AMSET in r2SCAN run on c-Zr3N4 [I-43d], temperature: 300, carriers: electrons, doping: 19 finished: μ_e (AMSET, 300 K) = 364 cm2/V·s, AMSET thermopower at n = 10¹⁹ cm⁻³ and T = 300 K = -193 μV/K, AMSET-calculated power factor (PF) at 300 K, maximised over electron concentration = 19.8 μW/(cm K²)
AMSET, without screening, in r2SCAN with spin-orbit coupling run on AlIrFeTi [F-43m, #216], temperature: 300, carriers: electrons, doping: 19 finished: μ_e (AMSET, 300 K) = 116 cm2/V·s, AMSET thermopower at n = 10¹⁹ cm⁻³ and T = 300 K = -459 μV/K, AMSET-calculated power factor (PF) at 300 K, maximised over electron concentration = 88.1 μW/(cm K²)